DFT results

diamond-cubic germanium, carbon–vacancy pair (V_Ge–C_Ge), at the measured lattice, charge -1, spin 1/2, about Cs symmetry, nucleus: Ge with 4 Ge at 2.44 to 2.48 Å, 3.55 Å from the atom with the most spin, mean of 2 alike | r²SCAN on HSE06 geometries (remark: sensitive to the k-mesh) | net unpaired spin inside the atomic Voronoi polyhedron: 0.043 electrons
anatase TiO2 (space group I41/amd), N on O's site next to Y on Ti's site, charge +1, spin 1/2, about Cs symmetry, nucleus: Y with 5 O at 2.12 to 2.26 Å and 1 N at 2.42 Å, part of the defect, 2.42 Å from the atom with the most spin | PBEsol on HSE06 geometries | net unpaired spin inside the atomic Voronoi polyhedron: 0.008 electrons
HfZrO4 (space group Pc), Al on Hf's site next to W on Hf's site, polar orthorhombic phase, Hf and Zr in alternate (001) planes, charge -1, spin 1, about C1 symmetry, nucleus: Zr with 7 O at 2.09 to 2.29 Å, 3.38 Å from the atom with the most spin | DD-PBE0 on HSE06 geometries | net unpaired spin inside the atomic Voronoi polyhedron: 0.008 electrons
cubic Y2O3 (space group Ia-3), Ca on Y's site next to Si on Y's site, charge -1, spin 1/2, on the Y site with 6 O at a mean 2.28 Å and the Y site with 6 O at a mean 2.28 Å, about C1 symmetry, nucleus: Y with 6 O at 2.20 to 2.66 Å, with the most spin | r²SCAN on HSE06 geometries (remark: this charge is never the stable one) | net unpaired spin inside the atomic Voronoi polyhedron: 0.230 electrons
cubic indium(III) phosphide (space group F-43m), gallium on the phosphorus site (Ga_P), charge +3, spin 1/2, about Cs symmetry, nucleus: In with 3 P at 2.51 to 2.56 Å and 1 Ga at 2.78 Å, 2.78 Å from the atom with the most spin, mean of 2 alike | HSE06 (remark: this charge is never the stable one) | net unpaired spin inside the atomic Voronoi polyhedron: 0.137 electrons | integrated s spin density inside the atomic PAW sphere: 0.015 electrons | atomic p spin population ρ_p (PAW sphere): 0.111 electrons | d-projected spin magnetization within the atom's PAW sphere: 0.015 electrons
monoclinic hafnia, copper-zirconium pair (Cu_i–Zr_Hf), charge +2, spin 1/2, about C1 symmetry, nucleus: Zr with 7 O at 2.04 to 2.26 Å, part of the defect, 3.8 Å from the atom with the most spin | DD-PBE0 on HSE06 geometries | net unpaired spin inside the atomic Voronoi polyhedron: 0.003 electrons
zinc blende gallium(III) phosphide, tellurium-oxygen pair (Te_P–O_P), charge +1, spin 1/2, about C1 symmetry, nucleus: Ga with 1 O at 1.95 Å, 2 P at 2.34 to 2.37 Å and 1 Te at 2.67 Å, 3.76 Å from the atom with the most spin | r²SCAN on HSE06 geometries (remark: this charge is never the stable one) | net unpaired spin inside the atomic Voronoi polyhedron: 0.033 electrons
4H-silicon carbide, fluorine-magnesium pair (F_i–Mg_Si), 4H polytype, charge +1, spin 1, on the quasi-cubic site of Si, about Cs symmetry, nucleus: Si with 4 C at 1.85 to 1.89 Å, 1.85 Å from the atom with the most spin, mean of 2 alike, the lower in isotropic coupling's size of 2 such | r²SCAN on HSE06 geometries | net unpaired spin inside the atomic Voronoi polyhedron: -0.002 electrons